LiInBr₄ [P-42c, #112]
functional: r2SCAN+rVV10
ΔH_f: -1.21 eV/atom

RbH₂AsO₃Se [Cm, #8]
functional: r²SCAN
ΔH_f: -1.24 eV/atom